Calculated properties

Ti2CaBaO6 (Fm-3m) was studied in GGA-PBEsol (remark: without LO-TO splitting), where its highest-frequency Γ mode without LO–TO splitting equals 803 cm^-1.